crystal	system	method	remark	result
clean W(110) surface	reaction [S]* + MoF6 → F* + [S]MoF5* at a full inhibitor layer of butanethiol (bound by BuSH → C4H9* + S* + ½ H2; 2.7 per nm²), 1.48 nm² cell	optB88-vdW//r2SCAN+rVV10	not checked against measurements; from a constrained structure, not a true saddle	transition-state energy referenced to the reactants at infinite separation -0.75 eV; E<sub>a</sub> from the adsorbed state 1.33 eV
a-SiO<sub>2</sub> slab with 4.1 surface OH per nm²	reaction O-H* + Ti(NMe2)4 → O-Ti(NMe2)3* + HNMe2 (Ti(NMe2)4 = tetrakis(dimethylamido)titanium), 1.45 nm² cell	optB88-vdW//r2SCAN+rVV10	r2SCAN+rVV10 missed its lab check on barriers; a higher saddle may lie on the way; an unconfirmed saddle; one patch of a glass that a learned potential made; the saddle may be that of another motion; the slab has a lower form	transition-state energy referenced to the reactants at infinite separation -1.65 eV; largest barrier from a minimum on the path itself 0.03 eV
clean Ru(0001) surface	reaction Ru(tmm)(CO)3 → C7H5O3Ru* + H* (by C-H scission; Ru(tmm)(CO)3 = tricarbonyl(trimethylenemethane)ruthenium) at a full inhibitor layer of butylphosphonic acid (bound by BuPO3H2 → PC4H10O3* + ½ H2; 5.7 per nm²), less one molecule per cell,, 1.57 nm² cell	r2SCAN+rVV10	not checked against measurements; the reference layer relaxed to a lower form; the top may be a constrained point on the way into the layer	transition-state energy referenced to the reactants at infinite separation 1.56 eV; transition-state energy difference between the inhibited and uninhibited surfaces (inhibited − uninhibited, each at its best site) 5.19 eV
fluorosilicate glass (SiOF) with 7% F (modelled as Si36F8O68)	reaction Si-F + H2O → Si-OH + HF of one molecule with one Si-F bond, at one 1.59 Å bond picked for a low transition state, with the attacked Si bonded to 1 F and 3 O, and the leaving F to 1 Si	PBE0-D3(BJ) on r2SCAN+rVV10 geometries	barely checked against measurements; the glass is a bond-switching model; probably about 0.2 eV too low, to judge by coupled cluster on molecules	reaction barrier measured from the free molecule and the empty glass 0.83 eV; reaction barrier measured from the molecule's most stable state beside the bond 1.15 eV